{"compound": "orthorhombic YNiIn2(0 0 1)", "space_group": "Cmcm, #63", "system": "3.6 Å thin film", "method": "PET-OMat-S (machine-learned potential)", "surface energy [J m-2]": 1.2}
{"compound": "tetragonal FePt2Ga", "space_group": "I4/mmm, #139", "system": "neutral platinum monovacancy (V_Pt), 32 atoms per supercell", "method": "r2SCAN", "mean outward displacement of first-shell atoms from the defect site [angstrom]": -0.041, "maximum host-atom displacement [angstrom]": 0.150}
{"compound": "monoclinic Cd3Se2Te(0 1 0)", "space_group": "Cc, #9", "system": "11.4 Å thin film", "method": "vdW-DF-cx", "E_vac − E_VBM [eV]": 5.6}
{"compound": "Ba2Au2Sn", "space_group": "Immm", "method": "r2SCAN+D3(BJ)", "E_f [eV per atom]": -0.8}
{"compound": "orthorhombic Au2Ag4In3Sn", "space_group": "Amm2, #38", "method": "PET-OMat-S (machine-learned potential)", "remark": "doubtful: the cell and its end members may not have kept one structure", "mixing enthalpy with respect to I4mm AuAg2In2 and I4mm AuAg2Sn2 [meV/atom]": 14.26}
{"compound": "tetragonal Sc4Ru3Si", "space_group": "P4/mmm, #123", "method": "BLYP", "remark": "doubtful: it includes the strain energy of another functional's geometry", "E_f [eV per atom]": -0.6}
{"compound": "monoclinic Ba4SiCl4(0 0 1)", "space_group": "C2/m, #12", "system": "9.7 Å thin film", "method": "r2SCAN+D3(BJ)-ATM", "surface energy [J m-2]": 0.2}
{"compound": "tetragonal Mn4CoAl5(1 1 0)", "space_group": "P4/mmm, #123", "system": "5.8 Å thin film", "method": "PBEsol", "net magnetization [μ_B/atom]": 1.1}
{"compound": "tetragonal CaLa5S8", "space_group": "I-4, #82", "method": "mBEEF", "near-Fermi-level density of states (DOS, window half-width ≈ 0.4 eV) [states/eV per atom]": 0.588}
{"compound": "wurtzite BeO", "system": "nickel at the beryllium position (Ni_Be), on 1 of 36 sublattice sites", "method": "r2SCAN", "total magnetic moment per cell [μ_B]": 2, "maximum spin magnetic moment on a single atom [μ_B]": 1.555}
{"compound": "PbCdSn2Te4", "space_group": "P2/m", "system": "neutral Te-on-Pb antisite, 32-atom cell, from the pure elements", "method": "SevenNet-0 (machine-learned potential)", "defect formation enthalpy ΔHf [eV]": 1.1}
{"compound": "tetragonal CaIr4Zn8", "space_group": "I4/mmm, #139", "system": "neutral zinc monovacancy (V_Zn) (next to 4 Ir and 6 Zn), 26 atoms per supercell", "method": "r2SCAN", "mean outward displacement of first-shell atoms from the defect site [angstrom]": -0.029, "maximum host-atom displacement [angstrom]": 0.079}
{"compound": "triclinic MnCr2S4", "space_group": "P-1, #2", "system": "neutral native manganese interstitial (Mn_i), 28-atom supercell, elemental reference states", "method": "PBEsol", "defect formation enthalpy ΔHf [eV]": 0.6}
{"compound": "tetragonal GdScSb", "space_group": "P4/nmm, #129", "method": "PBEsol", "calculated energy band gap [eV]": 0.0}
{"compound": "cubic MgScNi4", "space_group": "F-43m, #216", "method": "PBEsol+DMFT", "maximum PM-phase persistent d-shell moment [μ_B]": 0.097, "maximum instantaneous local moment of a d shell [μ_B]": 0.988}
{"compound": "tetragonal CaScPt2Al(1 0 0)", "space_group": "I-4m2, #119", "system": "8.3 Å thin film", "method": "HSE06", "calculated energy band gap [eV]": 0.0}